Simulation summary

## underdense amorphous InGaZnO<sub>4</sub> of density 5.24 g/cm³, In atom (with a share of the trapped electrons; neighbours O at 2.27, 2.41 and 2.46 Å; nearest metal Ga at 3.30 Å; 2.51 Å from the defect) at interstitial H (charge -1; as a hydroxyl; nearest metals Zn at 2.5 Å, In at 2.5 Å, In at 2.6 Å, Zn at 2.6 Å and In at 3.6 Å)
r2SCAN results
remark: such values missed their lab check, which had only other elements; a learned potential made the glass; metals trap two of the electrons, and in HSE06 such forms are almost never as stable as charge +1; includes a lasting rearrangement of the glass; the sign means little, as η is near 1
quadrupole coupling C_Q of ¹¹⁵In: 210 MHz
field-gradient asymmetry η: 0.88